Within DFT-r2SCAN, tetragonal GaPt<sub>4</sub>Mn<sub>3</sub> (I4/mmm) is found to have a volumetric mass density of 14.31 g/cc, an energy relative to competing phases of 22 meV per atom, a cohesive energy of the solid of 5.13 eV/atom and a N(E<sub>F</sub>) of 0.26 per eV per atom.